Computed values

formula, system, functional, remark, result
a-Al2O3 with a surface OH coverage of 7.2 per nm², "Mo(CO)6 adsorbed on a full inhibitor layer of acetylacetone (enol) (bound by Hacac + OH* → C5H7O2* + H2O; 3.6 per nm²), less one molecule per cell,, 1.11 nm² cell", r2SCAN+rVV10, one patch of a glass that a learned potential made; the slab has a lower form, d_min(O_molecule–H_surface) 2.14 angstrom; precursor Mo height above the top non-hydrogen atom of the undisturbed layer 1.4 angstrom; Bader charge of the adsorbate -0.02 e
a-SiO2 with a surface OH coverage of 4.1 per nm², "pinacolborane adsorbed, 1.45 nm² cell", r2SCAN+rVV10, one patch of a glass that a learned potential made; the slab has a lower form, d_min(O_molecule–H_surface) 1.84 angstrom; Bader charge of the adsorbate 0.05 e
amorphous Si3N4 with 4.3 NH2 and 4.3 NH per nm², "MoO2Cl2 adsorbed on a full inhibitor layer of methanesulfonic acid (bound by MeSO3H + NH2* → CH3SO3* + NH3; 3.4 per nm²), less one molecule per cell,, 1.16 nm² cell", r2SCAN+rVV10, one patch of a glass that a learned potential made; the slab has a lower form, d_min(O_molecule–H_surface) 2.03 angstrom; d_min(Mo_molecule–N_surface) 2.36 angstrom; precursor Mo height above the top non-hydrogen atom of the undisturbed layer -0.9 angstrom; Bader charge of the adsorbate -0.18 e